Simulation summary

compound	space group	system	functional	mean shift of ¹⁷O [ppm]
Ba3Sr(O2)4	Cmmm	element: O	an NMR calculation (GIPAW in r2SCAN-L, calibrated on measured shifts)	292